First-principles data

compound  symmetry  system  functional  remark  result
M-phase (P21/c) Hf₀.₅Zr₀.₅O₂ (011) film with 8 layers of metal ions and vacuum on both sides  -  Hf and Zr in alternate planes, with 3 × (O added as a peroxide) on each face per 38 Å² cell  r2SCAN on r2SCAN+rVV10 geometries  not checked against measurements  surface energy (mean of both faces, relative to the crystal and free O2 at 0 K) 2.38 J/m2; energy relative to the bulk monoclinic (P21/c) phase and free O2 at 0 K 697.0 meV per cation; energy change from the bare film (per O added as a peroxide, taking up O2, negative if favorable) 0.555 eV; magnitude of the difference between its faces' vacuum levels 0.80 eV
lone Mg adatom on W(110) with 0.5 ML of O preadsorbed at threefold hollows in a (2×1) pattern  -  including any reaction with the surface  PBEsol  the same calculation in r2SCAN+rVV10 missed its lab check; it reacts with the surface, and a lower structure may well be missing  binding energy against the free atom (positive if bound) 1.84 eV
amorphous In-Ga-Zn-O (In:Ga:Zn = 3:1:2)  -  O atom (bonded to 2 Ga and 2 Zn; to 2 Ga and 1 Zn without the defect; 3.21 Å from the defect) at an O vacancy with one H 2.8 Å away (charge -1; as H on metal; the missing O was bonded to 2 In, 1 Ga and 1 Zn; the metals nearest to the vacant site are In at 1.5 Å, In at 2.1 Å, Zn at 2.2 Å, Ga at 2.2 Å and Ga at 3.4 Å)  LAK on r2SCAN geometries  such values missed their lab check; a learned potential made the glass; metals trap two of the electrons, and in HSE06 such forms are almost never as stable as charge +1  quadrupole coupling C_Q of ¹⁷O 2.20 MHz
a free-standing (101) film of 3 cation layers cut from tetragonal (P42/nmc) HfO2  -  indexed on a 3.6 × 3.6 × 5.2 Å cell, with 4 H2O taken up on each face per 45 Å² cell  r2SCAN+rVV10  not checked against measurements; it may have no barrier to the lower form; only metastable  energy above the lowest structure found for this film 53 meV per cation
outward diffusion of C at the Si/Ti-terminated C54-TiSi₂(131) surface  -  axes a < b < c, 1.4 C atoms/nm², from its most stable site 2.15 to 4.3 Å deep to that up to 2.15 Å deep  r2SCAN+rVV10 + harmonic transition-state theory on rescaled rev-vdW-DF2 geometries and vibrations  not checked against measurements  log10 of the rate constant in s⁻¹ (200 °C) 6.6; log10 of the rate constant in s⁻¹ (300 °C) 7.7; log10 of the rate constant in s⁻¹ (400 °C) 8.5
bare Al(111) surface  -  ordered monolayer of the thiol C6H6S (R-SH → RS* + ½ H2, R = phenyl)  r2SCAN+rVV10 on rev-vdW-DF2 geometries  not checked against measurements; a thicker slab binds a little more weakly; a small difference, which magnifies errors  reaction energy per added molecule (on going from 3.63 to 4.15 per nm², negative if favourable) -1.2 eV; reaction energy per added molecule (on going from 4.15 to 4.84 per nm², negative if favourable) -0.9 eV
A-lanthanum(III) oxide  -  defect pair of aluminum replacing lanthanum and aluminum replacing lanthanum, charge +1, spin 1/2, about C1 symmetry, nucleus: O with 5 La at 2.74 to 2.81 Å and 6 O at 2.96 to 3.14 Å, with the most spin  DD-PBE0 on HSE06 geometries  -  isotropic ¹⁷O hyperfine coupling a -38.5 MHz; axial ¹⁷O hyperfine coupling b (A∥ = a + 2b) -126 MHz; quadrupole coupling eQVzz/h of ¹⁷O -15.9 MHz; net spin on the atom (in its Voronoi cell) 0.886 electrons
bare (0001) surface of α-Al₂O₃  -  C atom (bonded to 3 H and N; C-N 1.49 Å; one of 2 alike) of intact adsorbed Ta(NMe2)5, coverage 0.73 per nm²  r2SCAN ΔSCF on r2SCAN+rVV10 geometries  its lab check passed, but had no case like this; partly dissociated, with a bond stretched by over 18%; at best metastable, as a reacted form is lower  core-level C 1s binding energy (from the vacuum level of the adsorbate-free surface, calibrated to one measured line) 290.37 eV
scandium trialuminide  Pm-3m  cadmium replacing scandium  r²SCAN  not checked against measurements  solution energy (against bulk Cd and bulk Sc) 3.51 eV
aqueous oxidation of the Si-H bond of Si(SiH3)(CH3)(OH)-H (a cluster model of silicon with carbon) by peracetic acid  -  3 further explicit waters, etchant at 1 mol/L, multistep oxidation  ωB97M-V/C-PCM//B3LYP-D4  this method missed its lab check; the change with temperature is unreliable  log10 of the Eyring rate per bond in s⁻¹ (80 °C, 1 mol/L of etchant) -5.7
the reaction Al(acac)* → Al* + acac* on Al/Cu-terminated θ-CuAl2(101)  -  acac: acetylacetonate  optB88-vdW//rev-vdW-DF2  the same calculation in rev-vdW-DF2 missed its lab check; DFT didn't follow the whole path  activation barrier from the adsorbed reactant 0.71 eV
surface reaction CCHCHC(O)CCHCHC_ads → CCHCHCCO_ads + CHCHC_ads over Pt(111)  -  -  harmonic transition-state theory on rev-vdW-DF2  this method missed its lab check on barriers  log10 of the forward rate constant in s⁻¹ (200 °C) 1.4; log10 of the forward rate constant in s⁻¹ (300 °C) 3.7; log10 of the forward rate constant in s⁻¹ (400 °C) 5.3; log10 of the backward rate constant in s⁻¹ (300 °C, per site at unit coverages) 0.5